Q: What does r²SCAN+rVV10 give for a Pca2_1 HfO2 (100) slab in vacuum (6 cation layers) (polar axis along c, 1×2 supercell, clean surfaces, 2 Nd substituting for Hf in the outermost cation layer, 1 O vacancy, both per 51 Å² supercell) (remark: this method missed its lab check; the doped film is only metastable; includes a lasting rearrangement of the host; the doped film is only metastable with the dopants in the middle; includes a rearrangement of a face with the dopants in the middle)?
A: The segregation energy from the film's middle (negative if favorable) is -1.149 eV per Nd.